We ran r2SCAN+D3(BJ) on bismuth incorporated on the silicon sublattice in Ba2CuSi2O7 in #113 (1-in-8 replacement) and found that its total spin magnetic moment of the cell is 5 Bohr magnetons and its maximum local spin moment is 0.709 Bohr magnetons.